rev-vdW-DF2 predicts that the reaction Ni(tmeda)* + O* → Ni(CH3N(CH3)CH2CHN(CH3)CH3)* + OH* on Ni(111) (tmeda: tetramethylethylenediamine) (remark: this method puts whole depositions too far uphill) has a ΔE_rxn (species adsorbed separately) of 0.67 eV. RPBE predicts that substitutional Cl on the Rh site at the Σ3 (112)[1-10] symmetric tilt grain boundary of CsCl-type RhAl (one solute atom per 0.87 nm²) (remark: not checked against measurements) has a solute binding energy at the most stable site relative to a substitutional site in bulk RhAl, negative if bound of -1.46 eV.